Formula	Case	Functional	Remark	Result
freestanding (111)-oriented film of R3-phase HfO<sub>2</sub> (5 cation layers thick)	indexed on a 5.1 × 5.1 × 5.1 Å cell, with 1 × (OH⁻ added on the positive face and H⁺ added on the negative face) per 44 Å² cell, faces named by its polarization as cut	r²SCAN+rVV10	not checked against measurements; the film left that phase as it relaxed, and what it became depends on the search	mean bond length in cation plane 1 from the P+ surface 2.126 Å; mean bond length in cation plane 2 from the P+ surface 2.123 Å; mean bond length in cation plane 3 from the P+ surface 2.124 Å; mean bond length in cation plane 4 from the P+ surface 2.123 Å; mean bond length in cation plane 5 from the P+ surface 2.104 Å
m-ZrO<sub>2</sub> (110) slab in vacuum (P21/c, 6 cation layers)	uncovered surfaces	r²SCAN+rVV10	not checked against measurements	average bond distance in metal layer 1 counting inward from the surface (mean of top and bottom) 2.079 Å; average bond distance in metal layer 2 counting inward from the surface (mean of top and bottom) 2.136 Å; average bond distance in metal layer 3 counting inward from the surface (mean of top and bottom) 2.132 Å
freestanding (101)-oriented Hf<sub>0.5</sub>Zr<sub>0.5</sub>O<sub>2</sub> thin film 8 cation layers thick, cut from the ferroelectric orthorhombic Pca2_1 phase	polar along c, Hf and Zr ordered in alternate layers, positive face with 2 adsorbed H<sub>2</sub>O minus 1 H⁺, negative face with 2 adsorbed H<sub>2</sub>O plus 1 H⁺, all per 37 Å²	r²SCAN+rVV10	not checked against measurements	mean bond length in cation plane 1 from the P+ surface 2.066 Å; mean bond length in cation plane 2 from the P+ surface 2.140 Å; mean bond length in cation plane 3 from the P+ surface 2.140 Å; mean bond length in cation plane 4 from the P+ surface 2.140 Å; mean bond length in cation plane 5 from the P+ surface 2.140 Å; mean bond length in cation plane 6 from the P+ surface 2.139 Å